Simulation summary

formula	space group	functional	result
Al2PSb	R3m, rhombohedral	HSE06	calculated band gap E_g 1.07 eV
V2C (vanadium carbide)	P-31m, trigonal	PET-OMAD-S (machine-learned potential)	softest optical mode frequency at q = 0 (negative if unstable) 162.7 cm⁻¹